Task: estimate the HISS result for La3Pt4 (R-3).
Answer: DOS near EF (about ±0.4 eV) 0.408 states/eV per atom

Q: What does HSE12s give for a neutral Cu-on-Al antisite in TiIrCuAl (F-43m) (32-atom cell)?
A: The DOS near EF (about ±0.4 eV) is 0.544 states/eV per atom.

Q: What does vdW-DF-C09 give for Sn substituting for Sb in ScHfSb (P4/nmm) (1 in 8)?
A: The DOS near EF (about ±0.4 eV) is 0.793 states/eV per atom.

Task: estimate the GGA-PBEsol result for an As atom occupying a Ge lattice site (As_Ge) in ScZnGe (P63/mmc) (1 in every 12 substituted).
Answer: DOS near EF (about ±0.4 eV) 0.274 states/eV per atom

Q: What does BEEF-vdW give for a neutral Si antisite on the Ge site (Si_Ge) (site 1 of 2) in GeSi3C3Sn (P3m1) (supercell of 48 atoms)?
A: The DOS near EF (about ±0.4 eV) is 0.125 states/eV per atom.

Q: What does GGA-PBEsol give for Hf substituting for Ta (site 4 of 4) in Ta4Cr2C3 (P3m1) (1 in 16)?
A: The DOS near EF (about ±0.4 eV) is 0.459 states/eV per atom.

Task: estimate the r²SCAN result for a neutral vacancy on the vanadium sublattice (v_V) in TaNb2VN4 (P-6m2) (supercell of 32 atoms).
Answer: DOS near EF (about ±0.4 eV) 0.294 states/eV per atom, DOS spin polarization near EF 34.49 %, total spin moment per cell 1.574 μ_B and largest on-site spin moment 0.556 μ_B

Q: What does r²SCAN give for MgPdAu6 (Fmmm)?
A: The DOS near EF (about ±0.4 eV) is 0.312 states/eV per atom.

Task: estimate the HSE result for a Sn atom occupying a Pt lattice site (Sn_Pt) in Pt2CuAl (P4/mmm) (1 in every 16 substituted).
Answer: DOS near EF (about ±0.4 eV) 0.218 states/eV per atom

Q: What does GGA-PBEsol give for a Mo substitutional (Mo_Fe) in hcp Fe (P63/mmc) (1 in every 36 substituted) (remark: doubtful: it relaxed to a cell whose proportions differ from the given one's by over 8%)?
A: The DOS near EF (about ±0.4 eV) is 1.244 states/eV per atom, the total spin moment per cell is 0.073 μ_B and the largest on-site spin moment is 0.844 μ_B.

Q: What does GGA-PBEsol give for C15 YbPt2?
A: The DOS near EF (about ±0.4 eV) is 4.399 states/eV per atom.

Q: What does r2SCAN+D3(BJ)-ATM give for YV2Pd9 (P4/mmm)?
A: The DOS near EF (about ±0.4 eV) is 0.722 states/eV per atom, the DOS spin polarization near EF is 42.71 % and the largest on-site spin moment is 1.620 μ_B.

Task: estimate the mBEEF result for Zr2TeSe (Pmc21).
Answer: DOS near EF (about ±0.4 eV) 0.403 states/eV per atom

Q: What does HSE give for Zr2Ti4NbN7 (R-3m)?
A: The DOS near EF (about ±0.4 eV) is 0.329 states/eV per atom.

Q: What does r2SCAN+D3(BJ)-ATM give for a B atom occupying a C lattice site (B_C) (site 1 of 2) in V8Ga2C3N3 (P-3m1) (16.7% B doping)?
A: The DOS near EF (about ±0.4 eV) is 0.602 states/eV per atom.

Q: What does r²SCAN give for a Si atom occupying a Sb lattice site (Si_Sb) in Mo5Sb4 (I4/m) (1 in every 12 substituted)?
A: The DOS near EF (about ±0.4 eV) is 0.542 states/eV per atom.

Q: What does BEEF-vdW give for Cl substituting for P in CaCu2P2 (I4/mmm) (1 in 18)?
A: The DOS near EF (about ±0.4 eV) is 0.278 states/eV per atom.

Q: What does rVV10 give for a neutral vacancy on the Ge sublattice (V_Ge) (site 2 of 4) in Ge4Bi3InTe10 (Pm) (supercell of 36 atoms)?
A: The DOS near EF (about ±0.4 eV) is 0.362 states/eV per atom.

Q: What does r²SCAN give for Al substituting for Pt (site 5 of 5) in TaPt14Cu (P4/mmm) (3.57% Al)?
A: The DOS near EF (about ±0.4 eV) is 0.878 states/eV per atom.

Q: What does vdW-DF2 give for a neutral vacancy on the Ga sublattice (V_Ga) (4-fold site) in Sr2Cu4Ga3Sn (P-4m2) (supercell of 30 atoms)?
A: The DOS near EF (about ±0.4 eV) is 0.471 states/eV per atom.

Task: estimate the GGA-PBEsol result for a Ga atom occupying a Co lattice site (Ga_Co) in D019 WCo3 (16.7% Ga doping).
Answer: DOS near EF (about ±0.4 eV) 0.873 states/eV per atom, DOS spin polarization near EF 2.03 %, total spin moment per cell 0.679 μ_B and largest on-site spin moment 0.383 μ_B

Q: What does LDA give for a neutral Al antisite on the Ge site (Al_Ge) in ScAlGe (P4/nmm) (supercell of 24 atoms)?
A: The DOS near EF (about ±0.4 eV) is 0.510 states/eV per atom.

Task: estimate the LDA result for a neutral vacancy on the Y sublattice (V_Y) in YScCu (P31m) (supercell of 27 atoms).
Answer: DOS near EF (about ±0.4 eV) 1.025 states/eV per atom

Q: What does HSE give for P substituting for O (site 1 of 3) in YIrO5 (C2/c) (1 in 20)?
A: The DOS near EF (about ±0.4 eV) is 0.281 states/eV per atom.

Task: estimate the GGA-PBEsol result for Ag3Sn4 (P-1).
Answer: DOS near EF (about ±0.4 eV) 0.373 states/eV per atom

Task: estimate the HSE result for an In atom occupying a Bi lattice site (In_Bi) (site 1 of 2) in La8SnBi4Te3 (R-3m) (1 in every 8 substituted).
Answer: DOS near EF (about ±0.4 eV) 0.281 states/eV per atom

Q: What does r²SCAN give for ZrTa2C3 (C2/c)?
A: The DOS near EF (about ±0.4 eV) is 0.273 states/eV per atom.

Task: estimate the optB86b-vdW result for HfZr5GaSb2 (Amm2).
Answer: DOS near EF (about ±0.4 eV) 0.483 states/eV per atom

Q: What does MS-B86bl give for Pd7BiAs2 (Fmmm)?
A: The DOS near EF (about ±0.4 eV) is 0.445 states/eV per atom.

Task: estimate the AM05 result for Ti2Pd2Au2InAl (P-4m2).
Answer: DOS near EF (about ±0.4 eV) 0.601 states/eV per atom

Q: What does OFR2 give for a neutral Mg antisite on the Ag site (Mg_Ag) in Mg8YAg4 (C2/m) (supercell of 26 atoms)?
A: The DOS near EF (about ±0.4 eV) is 0.495 states/eV per atom.

Task: estimate the r2SCAN+SOC result for a Ge atom occupying an As lattice site (Ge_As) in Cu5SnAs (P4/mmm) (1 in every 4 substituted).
Answer: DOS near EF (about ±0.4 eV) 0.275 states/eV per atom